{"compound": "decomposition of the RhO adsorbate to Rh and O adatoms on rhodium (111)", "method": "optB88-vdW//rev-vdW-DF2", "remark": "this method puts whole depositions too far uphill", "energy change of the surface reaction, each species adsorbed on its own [eV]": -0.28}
{"compound": "the gas-phase dissociative electron attachment e⁻ + ZrOI → ZrO + I⁻", "method": "r2SCAN-D4//ωB97X-D3(BJ)", "remark": "not checked against measurements; a ground state's spin is unsure", "thermodynamic threshold (T = 0 K) [eV]": 0.53}
{"compound": "bare monoclinic HfO2(-111)", "system": "ligand transfer O* + SO2Cl2 → O-SO2Cl* + Cl*, which hands Cl to a top Hf atom (originally bonded to 6 O), 1.31 nm² cell", "method": "HSE06-D3(BJ)//r2SCAN+rVV10", "remark": "not checked against measurements; the ligand ends on another atom", "ΔE_rxn (separated reactants → product) [eV]": -2.82, "reaction energy relative to the separated reactants, at the most favorable site found [eV]": -3.55}
{"compound": "free-standing (110) slab of cubic (Fm-3m) ZrO2 with 3 cation layers", "system": "both faces clean, not allowed to lower its symmetry", "method": "r2SCAN+rVV10", "remark": "not checked against measurements; keeps its phase only while its symmetry is held", "mean surface M–(μ_3-O) bond distance [Å]": 2.19, "average Bader charge of surface O_3c [e]": -1.33}
{"compound": "SiHCH3(ads) → CH3(ads) + SiH(ads) on hexagonal MoSi2(10-11) (Si termination)", "method": "RPBE//rev-vdW-DF2", "remark": "not checked against measurements", "energy change of the surface reaction, each species adsorbed on its own [eV]": -0.23}
{"compound": "a-Si3N4 with 4.3 NH2/nm² and 4.3 NH/nm²", "system": "reaction N-H* + SiHCl3 → N-SiHCl2* + HCl, 1.16 nm² supercell, gas pressure 10 Pa", "method": "transition-state theory on r2SCAN+rVV10", "remark": "this method missed its lab check on sticking probabilities; its edge-sharing tetrahedra may be unusually reactive; one patch of a glass that a learned potential made; the adsorbed by-product has given its proton to another atom; the slab has a lower form", "log10 of the reverse rate constant in s⁻¹ at 250 °C": 7.7}
{"compound": "amorphous indium gallium zinc oxide with an atomic ratio of In:Ga:Zn = 4:1:1", "system": "In atom (neighbours O at 2.12, 2.14, 2.15 and 2.15 Å; H at 1.81 Å; nearest metal In at 3.17 Å; 1.81 Å from the defect) at interstitial H (charge -1; as H on metal; nearest metals In at 1.8 Å, In at 2.0 Å, In at 2.4 Å, In at 3.2 Å and In at 3.6 Å)", "method": "r²SCAN", "remark": "not checked against measurements; a learned potential made the glass; the structure isn't a minimum in HSE06; usually not the lowest form at this charge; includes a lasting rearrangement of the glass; without the cell's charged background, about 0.2 eV higher per unit of positive charge; with the core hole its sign may differ", "initial-state In 1s core-level binding energy shift relative to the In average in the defect-free film [eV]": 0.38, "defect-induced initial-state shift in the In 1s binding energy of the same atom [eV]": 0.09}
{"compound": "the gas-phase reaction Si(CH3)3(OCH3) + SiH3OH → Si(CH3)3(OSiH3) + CH3OH", "system": "second reactant: a molecular model of a lone silanol, in its smallest model; surface modeled: silica", "method": "ωB97X-D3(BJ)", "new Si–O bond length in the first product [Å]": 1.66, "Mayer bond order of the first product's new silicon–oxygen bond": 1.06, "Hirshfeld partial charge on Si at the reaction center of the first product [e]": 0.46, "r(H–O) for the bond formed in the second product [Å]": 0.96, "Mayer's bond order for the new hydrogen-oxygen bond in the second-listed product": 0.98}
{"compound": "amorphous InGaZnO4 with 6.9 OH/nm²", "system": "reaction OH* + BuSH → SBu* + H2O (BuSH = butanethiol), 1.16 nm² supercell, gas pressure 10 Pa", "method": "transition-state theory on optB88-vdW//r2SCAN+rVV10", "remark": "r2SCAN+rVV10 missed its lab check on sticking probabilities; one patch of a glass that a learned potential made; the slab has a lower form", "log10(net TOF / s⁻¹) at 150 °C, without competing reactions": 4.4, "log10(net TOF / s⁻¹) at 250 °C, without competing reactions": 4.2, "log10(net TOF / s⁻¹) at 350 °C, without competing reactions": 3.7, "log10(net TOF / s⁻¹) at 450 °C, without competing reactions": 3.1}
{"compound": "the gas-phase ligand exchange MoO2F2 + SiH3N(CH3)2 → MoO2(N(CH3)2)F + SiH3F", "method": "ωB97M-V//ωB97X-D3(BJ)", "quantum tunnelling correction factor at 100 °C from the Eckart model for the highest transition state": 1, "quantum tunnelling correction factor at 200 °C from the Eckart model for the highest transition state": 1, "quantum tunnelling correction factor at 300 °C from the Eckart model for the highest transition state": 1, "quantum tunnelling correction factor at 400 °C from the Eckart model for the highest transition state": 1}
{"compound": "gas-phase reaction CH3NCHC(CH2)OH → CH2C(OH)CHN + CH3", "method": "a collision-limit estimate on CCSD(T)//PBE0-D3(BJ) with Lindemann falloff", "remark": "not checked against measurements", "log10 of the upper-bound rate coefficient in s⁻¹ (300 °C, 100 Pa N2 buffer gas)": -11.1}
{"compound": "the gas-phase dissociative electron attachment e⁻ + WOS → WS + O⁻", "method": "ωB97M-V//ωB97X-D3(BJ)", "remark": "not checked against measurements; a ground state's spin is unsure; spin-contaminated", "thermodynamic threshold (T = 0 K) [eV]": 5.37}